First-principles data

Task: estimate the rev-vdW-DF2 result for the band of the Si-O stretch of OH bonded to Mg and Si (one mode per cell) at the reacting site after the step O-SiMe3* + MgCp2 → O-Mg(C5H5)* + Si(C5H5)Me3 (earlier: SiMe3(NMe2) binds at O-H and loses NMe2 as HNMe2) on α-cristobalite SiO2(101) surface with 4.9 single silanol groups per nm² (cell area 1.6 nm²) (remark: not checked against measurements; the product may have lower forms).
Answer: out-of-plane IR intensity per cell 58 km/mol